We ran HISS on interstitial H near the Al2O3/Ge(001) interface (1.8 Å into the amorphous Al2O3 from interface 1, the upper (001) face of Ge against Al2O3, bonded to 1 O at charge +1, bonded to 1 O at charge -1, Fermi level at the VBM of Ge, against H2 molecules) (remark: one site in one model; not checked against measurements) and found that its formation energy of the +1 charge state is -1.19 eV.

We ran HSE06 on the C interstitial near the SiO2/4H-SiC(1-100) interface (1.0 Å into the amorphous SiO2 from interface 2, bonded to 1 C + 3 Si at charge +2, bonded to 1 C + 2 Si at charge -2, Fermi level at the VBM of 4H-SiC, against graphite) (remark: one site in one model; not converged with the cell's size; its depth differs with its charge; not checked against measurements) and found that its formation energy of the -2 charge state is 8.89 eV.

When the ring species C(CH3)(SiCl2)CHCHCHCH adsorbed on HfSi(210) with Si as the outermost layer (b axis shortest, a axis longest) is calculated with optB88-vdW//rev-vdW-DF2 (remark: the same calculation in rev-vdW-DF2 missed its lab check), the ΔE_form (ref. CH4(g), SiH4(g), HCl(g), H2(g)) is 2.55 eV.

We ran HSE06 on interstitial H near the interface of Al2O3 on Si(001) (0.5 Å into the amorphous Al2O3 from interface 1, the upper (001) face of Si against Al2O3, bonded to 1 O at charge +1, bonded to 1 Al at charge -1, Fermi level at the VBM of Si, against H2 molecules) (remark: one site in one model; not checked against measurements) and found that its formation energy of the -1 charge state is 1.68 eV.